DFT results

When In$_{2}$S$_{3}$ (indium(III) sulfide) (R-3c) is calculated with PBEsol, with HSE06's band energies, the acoustic phonons' share of the electrons' resistance, to the nearest 5% is 0.00 %, the momentum relaxation time of electrons is 61 fs, the electron mobility from full matrix elements, along the best axis is 940 cm²/(V s), the size of the Seebeck coefficient with 10¹⁸ electrons per cm³, by that model is 180 μV/K, the electrons' density-of-states mass on HSE06's bands is 0.11 mₑ and the electron mobility in the basal plane, where the crystal is tetragonal, trigonal or hexagonal is 940 cm²/(V s).

We ran PBEsol on Tc$_{2}$OsC (P-6m2) and found that its volume is 11.8 Å³ per atom.

We ran Boltzmann equation in PET-MAD, on a structure that the potential relaxed and DFT didn't on ordered Ga$_{0.5}$Al$_{0.5}$N (P3m1) (temperature: 300) and found that its share of the lattice thermal conductivity that is tunnelling between modes at 300 K by the Boltzmann equation in a learned potential is 0.10 %, its share of the heat-carrying phonons' scattering that is by four-phonon collisions at 300 K by the Boltzmann equation in a learned potential is 2.9 %, its free path beyond which half of the heat is carried at 300 K by the Boltzmann equation in a learned potential is 198.2 nm, its lattice thermal conductivity along a at 300 K by the Boltzmann equation in a learned potential is 148.56 W/(m K), its lattice thermal conductivity along b at 300 K by the Boltzmann equation in a learned potential is 148.56 W/(m K) and its lattice thermal conductivity along c at 300 K by the Boltzmann equation in a learned potential is 72.76 W/(m K).

When Pd$_{2}$CuSn$_{4}$ (R-3m) (spin-orbit: if heavy) is calculated with the Boltzmann equation for a metal (on r2SCAN's electron-phonon coupling, with PBEsol's spin-orbit correction), the phonon-limited resistivity at 300 K in r2SCAN, with any correction for spin-orbit coupling is 14.91 μΩ cm, the phonon-limited resistivity at 300 K along the best direction is 13.13 μΩ cm, the ratio of the highest to the lowest resistivity by direction is 1.56, the mean free path of electrons at 300 K in r2SCAN, with any correction for spin-orbit coupling is 9.2 nm, the Drude lifetime of the electrons at 300 K in r2SCAN, with any correction for spin-orbit coupling is 8.8 fs and the resistivity at 300 K of a square wire 8 nm wide in r2SCAN, with any correction for spin-orbit coupling is 27.7 μΩ cm.

When Sc$_{2}$PdSi$_{3}$ (P6$_{3}$/mmc) is calculated with r2SCAN, the mean screening shift of Pd 3d5/2 is 0.75 eV.

When ThPt15In2Sn2 (P4/mmm) (elements: In and Sn) is calculated with r2SCAN, the energy of the cheapest swap of In and Sn is 0.02 eV.

When the (110) surface of TaVRe2 (Fm-3m) is calculated with r2SCAN, the work function is 4.83 eV.

We ran r2SCAN on CaZnSi (P6$_{3}$/mmc) and found that its root-mean-square Fermi velocity is 3.61 10⁵ m/s and its ratio of the middle to the lowest plasma frequency is 1.4.

When Li3Be3As2P (Cmme) is calculated with HSE06, the theoretical least direct gap is 2.01 eV.

When Rb$_{2}$HfO$_{3}$ (Cmcm) is calculated with r2SCAN0, the formation energy is -2.70 eV per atom.

When ordered Sn$_{0.5}$Ge$_{0.5}$Se$_{0.125}$S$_{0.875}$ (Pm) is calculated with HSE06, the theoretical band gap with spin-orbit coupling is 1.34 eV.

When Li$_{2}$TiS$_{3}$ (Fddd) is calculated with r2SCAN, the electronic permittivity is 9.10, the lowest optical vibration at Γ is -64 cm⁻¹ and the highest vibration at Γ, with the longitudinal shift is 410 cm⁻¹.